formula & functional & shortest C-Rh distance (adsorbate C, surface Rh) [Å] & max. C-C bond length (adsorbate) [Å] \\
\hline
CH₂CH₂CH₂CHCH ring adsorbed on Rh(111) & rev-vdW-DF2 & 2.17 & 1.54 \\